Computed values

Task: estimate the rev-vdW-DF2 result for the band of the bend of OH bonded to Si (mixed with the rock of CH3 bonded to C; rock of CH3 bonded to N; the highest in wavenumber of 3 such; 2 modes per cell) at the reacting site before the step (O)2Hf(NEtMe)2* + H2O → (O)2Hf(NEtMe)(OH)* + HNEtMe (earlier: Hf(NEtMe)4 binds at O-H and loses NEtMe as HNEtMe, then the grafted group loses NEtMe as HNEtMe to another O-H) on amorphous SiO2 with 4.1 OH per nm² (1.5 nm² cell) (remark: such values missed their lab check in r2SCAN+rVV10; one small patch, and a learned potential made the glass).
Answer: intensity-weighted mean harmonic frequency 1058 cm-1